compound & case & functional & shortest Fe-Fe distance in the cluster [Å] & minimum distance to surface N atoms [Å] & cluster charge by Bader (QTAIM) partitioning [e] & net spin magnetisation of the cluster by Hirshfeld partitioning [Bohr magnetons] & binding energy of the cluster to the surface, relative to the free cluster in the same frozen geometry (positive if bound) [eV] \\
\hline
a 4-atom Fe cluster on bare GaN(10-10) & lowest heaped or upright form & r2SCAN+rVV10 & 2.32 & 1.96 & 0.96 & 13.5 & 5.77 \\